V7Cr in P-4m2
functional: LDA (VWN)
remark: doubtful: it includes the strain energy of another functional's geometry
mixing energy relative to Cr and V in the Pm-3n structure: 0.960 meV per atom